Computed values

α-TeO2 (space group P4_12_12), Bi_Te / r2SCAN meta-GGA (remark: this charge state isn't settled) / distance from the Bi atom to its nearest neighbour, O (charge +3) 2.18 Å / displacement of the Bi atom from the lattice site (charge +3) 0.60 Å
alpha-cristobalite SiO2 (101) surface carrying 4.9 × 10¹⁴ single silanols/cm², band of the antisymmetric C-H stretch of CH2 bonded to C and O (the higher in wavenumber of 2 such; one mode per cell) at the reacting site after the step O-HfCl3* + glycol → O-HfCl2(OCH2CH2OH)* + HCl (earlier: HfCl4 binds at O-H and loses Cl as HCl), computational cell 1.6 nm² in area / DFT (PBEsol) (remark: not checked against measurements; another conformer than in r2SCAN+rVV10; the product may have lower forms; rough, from few k-points) / infrared intensity (per cell, summed over both in-plane directions) 13 km/mol
bare Si(001)-2×1 surface, reaction Si4H10(g) → Si2H5* + Si2H5* (dissociative adsorption; the two halves go to the two atoms of one dimer) at whichever two nearby dimer atoms give the lowest path (bare Si and bare Si), slab model with a 2.36 nm² lateral cell / transition-state theory on r2SCAN+rVV10 (remark: this method missed its lab check on barriers) / log10 of the rate of crossing the barrier in s⁻¹ (from the gas at 1 Torr, per free site, 400 °C) 3.0 / log10 of the rate of crossing the barrier in s⁻¹ (from the gas at 1 Torr, per free site, 600 °C) 2.1 / log10 of the rate of crossing the barrier in s⁻¹ (from the gas at 1 Torr, per free site, 800 °C) 1.6 / log10 of the rate of crossing the barrier in s⁻¹ (from the gas at 1 Torr, per free site, 1000 °C) 1.3 / log10 of the rate constant of crossing the barrier in s⁻¹ (from the adsorbed state, 400 °C) 9.4 / log10 of the rate constant of crossing the barrier in s⁻¹ (from the adsorbed state, 600 °C) 10.1
AlSb (F-43m) with 6.25% of the Al atoms replaced by Be (1.1×10²¹ cm⁻³), neutral dopants in a periodic supercell, lattice constants fixed at the undoped r2SCAN+rVV10 values, without SOC / r2SCAN meta-GGA (remark: not checked against measurements) / Fermi level below the valence band edge 0.271 eV / Fermi level below the conduction band edge 1.713 eV
sapphire (Al2O3), Sb_Al, charge state -2, Sb relaxed off-center / HSE06 (partly with r2SCAN force constants) + T-matrix (remark: not checked against measurements; the defect's scattering is probably a little low; a charged defect's resonance can depend on the cell's size; the change in the bonds probably reaches beyond the atoms calculated) / lowest resonant phonon-scattering frequency (sharp or broad, from the scattering phase shifts) 3.9 THz
4H-SiC (space group P6_3mc), Mg_Si–Mg_Si complex, 4H polytype, charge -1, spin 3/2, on the hexagonal site of Si and the quasi-cubic site of Si, about C1 symmetry, nucleus: Mg with 4 C at 2.05 to 2.15 Å, part of the defect, 2.09 Å from the atom with the most spin / r2SCAN on HSE06 geometries / quadrupole coupling eQVzz/h of ²⁵Mg -11.7 MHz / net spin on the atom (in its Voronoi cell) 0.070 electrons
bare (0001)-oriented rhenium surface, ordered monolayer of the amine C12H27N (R-NH2 → RNH2*, R = dodecyl), areal density 5.08 nm⁻², 1-molecule supercell / rev-vdW-DF2 (remark: not checked against measurements) / reaction energy per molecule (from the uncoated surface and the gas, negative if favourable) -1.81 eV / reaction energy per area (from the uncoated surface and the gas, negative if favourable) -9.2 eV/nm² / work function of the uncoated surface 5.29 eV
β-Si3N4(0001) (6.0 NH2/nm², 6.0 NH/nm²), C atom (in a molecule with no bond to the surface; bonded to 2 O and C) of intact adsorbed EtCOOH, adsorbed at an areal density of 0.67/nm² / PBEsol ΔSCF on r2SCAN+rVV10 geometries (remark: its lab check passed, but had no case like this; less sure, as electrons probably drifted into a level that the hole pulls down) / core-level C 1s binding energy (from the vacuum level of the adsorbate-free surface, calibrated to one measured line) 292.54 eV
anatase (TiO2), vanadium substituting for Ti, net spin moment: 1 μB for charge +2, 0 μB for charge +1 / HISS (remark: the same atoms are lower as another defect) / mass-weighted displacement ΔQ between the charge states (+2/+1) 2.61 amu^½ Å / largest displacement of an atom between the charge states (+2/+1) 0.21 Å
wurtzite GaN, O_N–V_N complex, N↑ − N↓ equivalent to 0 μB at q = +2 and 1 μB at q = +1, higher-lying local minimum at q = +2 / DD-r2SCAN (remark: the pair isn't bound at some charges) / mass-weighted displacement ΔQ between the charge states (+2/+1) 2.83 amu^½ Å / largest displacement of an atom between the charge states (+2/+1) 0.18 Å
amorphous indium gallium zinc oxide with an atomic ratio of In:Ga:Zn = 1:1:2, O atom (bonded to 1 Ga and 2 Zn; 3.74 Å from the defect) at an O vacancy holding two H (charge +2; as one H on metal and a hydroxyl; the missing O was bonded to 1 Ga and 2 Zn; nearest metals Ga at 1.9 Å, Zn at 2.0 Å, Zn at 2.5 Å, Ga at 3.3 Å and Zn at 3.4 Å) / r2SCAN meta-GGA (remark: not checked against measurements; a learned potential made the glass; without the cell's charged background, about 0.2 eV higher per unit of positive charge; with the core hole its sign may differ) / initial-state O 1s binding-energy shift (relative to its element's mean in the defect-free film) 0.45 eV / initial-state O 1s binding-energy shift (relative to the same atom without the defect) 0.45 eV
amorphous indium gallium zinc oxide with an atomic ratio of In:Ga:Zn = 1:4:1, O atom (neighbours Ga at 1.83 Å (which has 4 O), Ga at 1.92 Å (5 O), Ga at 1.98 Å (5 O)), sample 1, generated by quenching, no defect introduced, smeared by 1 eV, energy axis anchored to the peak position measured for ZnO / r2SCAN with half a core hole (remark: not checked against measurements; a learned potential made the glass) / peak cross-section of the O K-edge absorption (1st of 4 peaks) 1.00 Mb / peak cross-section of the O K-edge absorption (2nd of 4 peaks) 1.07 Mb / peak cross-section of the O K-edge absorption (3rd of 4 peaks) 0.77 Mb / peak cross-section of the O K-edge absorption (4th of 4 peaks) 0.57 Mb
underdense amorphous InGaZnO4 of density 5.24 g/cm³, O atom (bonded to 1 In, 1 Ga and 1 Zn; 3.12 Å from the defect) at an O vacancy with one H 3.7 Å away (charge -1; as H on metal; the missing O was bonded to 1 In and 2 Zn; the metals nearest to the vacant site are In at 1.7 Å, Zn at 1.8 Å, Zn at 1.9 Å, Zn at 2.5 Å and Zn at 3.2 Å) / LAK on r2SCAN geometries (remark: such values missed their lab check; a learned potential made the glass; metals trap two of the electrons, and in HSE06 such forms are almost never as stable as charge +1) / quadrupole coupling C_Q of ¹⁷O 4.37 MHz
zinc-blende GaP, Hf_Ga, charge -1, spin 1, about C3v symmetry, nucleus: P with 4 Ga at 2.35 to 2.36 Å, 5.98 Å from the atom with the most spin, mean of 6 alike / DD-PBE0 on HSE06 geometries / net spin on the atom (in its Voronoi cell) 0.010 electrons
Ge vacancy near the SiO2/Ge(001) interface, 3.4 Å on the Ge side of interface 1, site bonded to 4 Ge atoms / r2SCAN meta-GGA (remark: one site in one model; one charge is only metastable; a nearby site is lower; a lower state of another sort isn't counted; not converged with the cell's size; the same calculation in HSE06 missed its lab check) / transition level above valence band of Ge (+1/0) -0.21 eV / transition level above valence band of Ge (0/-1) -0.32 eV
rock-salt PbSe, Ru_Pb / HSE06 hybrid DFT (remark: this method missed its lab check on levels) / zero phonon line (hole capture at charge 0) 0.41 eV / relaxation energy (hole capture at charge 0) 0.16 eV / emission peak if radiative (hole capture at charge 0) 0.26 eV / emission width at 300 K (hole capture at charge 0) 0.21 eV